Computed values

amorphous InGaZnO4 (cooled at 3 K/ps), O atom (bonded to 2 Ga and 1 Zn at 1.86 to 2.00 Å), defect-free, quenched sample 3 by LAK on r2SCAN geometries (remark: such values missed their lab check; a learned potential made the glass) -> ¹⁷O quadrupole coupling constant (C_Q) 3.03 MHz